Simulation summary

Calculations on Pt2AlGaGe2 (P-4m2) with LDA (VWN) yield a density of states within about 0.4 eV of the Fermi level of 0.313 states/eV per atom.

Calculations on Al₂AgCo₂ (C2/m, no. 12) with r2SCAN yield a density of states within about 0.4 eV of the Fermi level of 0.440 states/eV per atom, a spin polarisation near the Fermi level of -31.18 % and a largest spin moment on one atom of 1.849 μB.

With HSE06, we obtain for VWNbO₉ (P3m1, no. 156) a density of states within about 0.4 eV of the Fermi level of 0.151 states/eV per atom, a spin polarisation near the Fermi level of -99.26 % and a largest spin moment on one atom of 0.594 μB.

Calculations on SiSe₂F₅ (C2/m, no. 12) with MS-B86bl yield a density of states within about 0.4 eV of the Fermi level of 0.129 states/eV per atom.

Calculations on Mo₃CrNb₂ (R-3m, no. 166) with LDA yield a density of states within about 0.4 eV of the Fermi level of 1.104 states/eV per atom and an energy of mixing from NbCr2 and NbMo2 in the Fd-3m structure of 19.91 meV/atom.

Calculations on Zr4PtCu (P4/mmm) with r2SCAN-L yield a density of states within about 0.4 eV of the Fermi level of 0.703 states/eV per atom.

Calculations on Mo₃TiSi₂C₆ (P3m1, no. 156) (under uniaxial strain of +0.75% in the [0001] direction) with PBEsol yield a density of states within about 0.4 eV of the Fermi level of 0.426 states/eV per atom, an energy relative to the unstrained cell of 0.708 meV/atom and a uniaxial stress, positive in tension of 2.315 GPa.

With optPBE-vdW, we obtain for paramontroseite VO2 (Pnma) (+2% biaxial strain in the (001) plane, other dimensions held) a density of states within about 0.4 eV of the Fermi level of 0.586 states/eV per atom, a spin polarisation near the Fermi level of 94.30 %, a largest spin moment on one atom of 1.054 μB, an energy relative to the unstrained cell of 5.905 meV/atom and a mean in-plane stress, positive in tension of 4.722 GPa.

With rSCAN, we obtain for GeAs₂ (Pa-3, no. 205) (cell parameters taken from SiAs₂) a density of states within about 0.4 eV of the Fermi level of 0.246 states/eV per atom.

With rVV10, we obtain for HfTiNbGa (Cmm2) a density of states within about 0.4 eV of the Fermi level of 1.060 states/eV per atom.

With r2SCAN, we obtain for AgKN₂S₆ (R3m, no. 160) a density of states within about 0.4 eV of the Fermi level of 0.352 states/eV per atom and a highest zone-centre vibration of the computed cell of 854.9 cm⁻¹.

With HSE06, we obtain for RhCu2Sn (C2/m) a density of states within about 0.4 eV of the Fermi level of 0.389 states/eV per atom.

Calculations on Ti4CuZn (P4/mmm) with r2SCAN yield a density of states within about 0.4 eV of the Fermi level of 0.794 states/eV per atom and a highest zone-centre vibration of the computed cell of 294.1 cm⁻¹.

Calculations on Ta2AlGaB2 (Pm) with SCAN yield a density of states within about 0.4 eV of the Fermi level of 0.345 states/eV per atom.

Calculations on CoV₂ (I4/mcm, no. 140) with PBEsol yield a density of states within about 0.4 eV of the Fermi level of 1.181 states/eV per atom.

With N12, we obtain for SrMg2PtSn (Fmm2) a density of states within about 0.4 eV of the Fermi level of 0.548 states/eV per atom.